Calculated properties

compound, space group, system, theory, remark, calculated smallest valence-to-conduction band gap at the same k-point [eV], expt.
tin dioxide, P42/mnm, same cell size and shape as PbO2, DFT-r2SCAN, doubtful: the gap is so narrow that the bands may be crossed or inverted, 0.064, "unstrained SnO2 (tetragonal, P42/mnm): band gap = 3.6 eV"
half-Heusler ScNiBi, -, "ε_biax = -2.4% in the (001) plane, all other strains zero", DFT-PBE, -, 1.065, -
CdGeSb2Se5, P3m1, -, HSE06@PBE, "doubtful: the step to a band edge, which was taken from another method's bands, may not hold here", 0.513, -
ordered Ge0.4Si0.6O2, C2, biaxially strained by +0.5% in the (001) plane, PBEsol+D3, -, 4.510, -